At the HISS level, O-deficient site (V_O) with 2 H added, close to the a-HfO2/a-InGa3Zn2O8 interface (1.0 Å from interface 1 on the amorphous HfO2 side) (remark: one site in one model; not checked against measurements) shows a total detachment energy of 2 H to free atoms at unchanged charge state 0 of 6.48 eV.

According to DFT-HSE06, O-deficient site (V_O) with 2 H added, close to the a-Al2O3/a-InGaZnO4 interface (6.6 Å from interface 2 on the amorphous InGaZnO4 side) (remark: one site in one model; a lower structure may be missing; the passivant doesn't stay bonded at the defect; a nearby site is lower; a lower state of another sort isn't counted; an unsure charge correction; not checked against measurements) has a total detachment energy of 2 H to free atoms, Fermi level at the valence band edge of amorphous InGaZnO4 of 10.73 eV and a passivation energy gain relative to 2 free H atoms (positive = bound), for a midgap Fermi level in a-InGaZnO4 of 8.10 eV.

At the DFT-HSE06 level, an O vacancy with added 2 H near the interface of amorphous SiO2 on amorphous InGaZnO4 (0.8 Å into the amorphous InGaZnO4 from interface 1) (remark: one site in one model; a lower structure may be missing; the passivant doesn't stay bonded at the defect; includes a wider rearrangement of the stack; an unsure charge correction; its depth differs with its charge; not checked against measurements) shows a total detachment energy of 2 H to free atoms, Fermi level at the valence band edge of amorphous InGaZnO4 of 11.30 eV, a passivation energy gain relative to 2 free H atoms (positive = bound), for a midgap Fermi level in a-InGaZnO4 of 8.68 eV and an Eb relative to 2 free H atoms (positive if bound), EF at the CBM of a-InGaZnO4 of 6.05 eV.